formula, symmetry, theory, remark, ω_max(Γ) [1/cm]
Ba2PtO4, Pbam, DFT (PBEsol), without LO-TO splitting, 559